{"compound": "K2NaFeO3", "space_group": "Cmme", "method": "r²SCAN", "bulk elastic modulus [GPa]": 60}
{"compound": "Mg7Zn16PbAs16", "space_group": "C2/m", "method": "B3LYP", "cell volume per atom [A^3/atom]": 20.6}
{"compound": "GeSiO4", "space_group": "I-4", "method": "HSE06", "theoretical lowest direct bandgap [eV]": 6.83, "theoretical Eg^SOC [eV]": 6.74}
{"compound": "Hf4NiGa(210)", "space_group": "P4/mcc", "method": "r²SCAN", "specific surface energy [J m⁻²]": 2.09}
{"compound": "rubidium metavanadate", "space_group": "Pbcm", "method": "r²SCAN", "net magnetic moment μ [μ_B/atom]": 0.00}
{"compound": "AgMg2AlTe4", "space_group": "I-42m", "system": "(110) surface", "method": "r2SCAN+rVV10", "specific surface energy [J m⁻²]": 0.46}
{"compound": "TaFeSi(101)", "space_group": "Pnma", "method": "r²SCAN", "r²SCAN adsorption energy of F [eV]": -2.114}
{"compound": "SrRh2Ge2", "space_group": "I4/mmm", "method": "r²SCAN", "theoretical Eg [eV]": 0.00}
{"compound": "Cr3NiP4", "space_group": "Pm", "method": "r²SCAN", "max. atomic moment [Bohr magnetons]": 1.87, "μ_0M_s [T]": 0.00, "magnitude of the spin polarisation P at the Fermi energy [%]": 0.00, "energetic preference for ferromagnetism over the lowest-lying alternative ordering [meV per magnetic atom]": -34}
{"compound": "C6H4N2S4", "space_group": "P2_1/c", "method": "r2SCAN+rVV10", "enthalpy of formation [eV per atom]": 0.21}
{"compound": "hexagonal MnPtGa(11-24)", "method": "r²SCAN", "WF [eV]": 4.39}
{"compound": "YVO3(121)", "space_group": "Pnma", "method": "PET-MAD, on structures that it relaxed and DFT didn't", "remark": "on (121), O next to V and Y, H to O and Y", "MLIP activation barrier Ea for dissociation of adsorbed H2O at MLIP-optimized geometries [eV]": 0.23, "transition-state energy for H2O dissociation (MLIP energies and geometries) [eV]": -0.93}
{"compound": "Ag16BiGa8Al7Te32", "space_group": "I-4", "method": "r2SCAN+rVV10, harmonic", "minimum optical phonon frequency at q = 0 (r2SCAN, imaginary given as negative) [cm⁻¹]": 20, "highest q = 0 phonon frequency from the analytic part of the r2SCAN dynamical matrix [cm⁻¹]": 316, "most negative vibrational frequency with the r2SCAN meta-GGA (0 if all frequencies are real) [cm⁻¹]": 0, "highest phonon frequency calculated with r2SCAN [cm⁻¹]": 316, "⟨ωph⟩ (r2SCAN) [cm⁻¹]": 126, "r2SCAN ratio of the top to the bottom of the first phonon gap (1 if gapless)": 1.27}
{"compound": "Hf2TiN2(101)", "space_group": "C2/m", "method": "r²SCAN", "specific surface energy [J m⁻²]": 2.02}
{"compound": "Cu2CdSnSe2S2", "space_group": "C2", "method": "the study of doping limits (r2SCAN, against HSE06's band edges)", "n-type Fermi-level pinning position below the conduction band edge [eV]": 0.153, "p-type doping limit relative to the valence band maximum [eV]": 0.13}
{"compound": "wurtzite gallium(III) phosphide", "method": "HSE06", "net magnetic moment μ [μ_B/atom]": 0.00}
{"compound": "PbCu3S4(112)", "space_group": "I-42m", "method": "r²SCAN", "r²SCAN adsorption energy of H [eV]": -0.77, "r²SCAN adsorption energy of Cl [eV]": -0.15, "E_ads(H) − E_ads(Cl) (r2SCAN) [eV]": -0.62}
{"compound": "gamma-nickel(111)", "method": "RPBE", "ΔE_N (RPBE) [eV]": 0.18}
{"compound": "CuCd15Se16", "space_group": "Im-3m", "method": "B3LYP", "cell volume per atom [A^3/atom]": 23.9}
{"compound": "CdHfCl6", "space_group": "P-31c", "method": "r2SCAN+rVV10", "theoretical density [g/cm³]": 3.95, "decomposition energy (negative if stable) [meV atom⁻¹]": -3, "crystal binding energy relative to isolated atoms [eV per atom]": 3.88}
{"compound": "dmitryivanovite (monocalcium aluminate)", "method": "r²SCAN", "remark": "with most of the surface rearranged", "elongation of the equilibrium crystal shape": 1.029, "ECS flatness": 1.18, "percentage area of the main crystallographic form in the equilibrium habit [%]": 16, "weighted surface energy γ̄ (Wulff shape) [J m⁻²]": 1.50, "E_f of a 5 nm nanoparticle [eV per atom]": -3.169, "sphericity of the equilibrium crystal shape": 0.95}
{"compound": "Ho4Zr3O12", "space_group": "P-1", "method": "r2SCAN+rVV10", "bulk elastic modulus [GPa]": 179}
{"compound": "α-tungsten carbide(21-30)", "experiment": "WC (P-6m2): mean surface energy 2.8 J/m²", "method": "r²SCAN", "specific surface energy [J m⁻²]": 4.12}
{"compound": "Zr4Rh7Ge6", "space_group": "Im-3m", "method": "r²SCAN", "cell volume per atom [A^3/atom]": 15.9}